Computed values

Task: estimate the r²SCAN result for Ca2IrAuC in P4/mmm, #123 (remark: metallic, and in good metals electrons carry most of the heat).
Answer: B/G ratio 1.92, longitudinal sound velocity 4.28 km/s, transverse acoustic velocity 2.37 km/s, mean sound velocity vm 2.64 km/s, θD 290 K and κ_min 0.68 W/m-K